{"compound": "bare (-111)-oriented monoclinic HfO2 surface", "system": "ordered monolayer of the phosphonic acid C6H6F9O3P (R-PO(OH)2 → RPO3H* + H*, R = 1H,1H,2H,2H-perfluorohexyl, H* on a surface anion)", "method": "r2SCAN+rVV10 on rev-vdW-DF2 geometries", "remark": "this kind of calculation missed its lab check; at one density or more, protons moved, so the layer isn't quite the equation's product", "surface coverage giving the lowest energy per molecule, out of 2.29 and 3.44 [molecules/nm²]": 2.29}
{"compound": "bare Cu(111)", "system": "ordered monolayer of C6H6O (R-OH → RO* + ½ H2, R = phenyl)", "method": "optB88-vdW on rev-vdW-DF2 geometries", "remark": "this kind of calculation missed its lab check", "grafting density σ with minimum energy per molecule (σ = 3.64, 4.55 or 5.21) [molecules/nm²]": 4.55}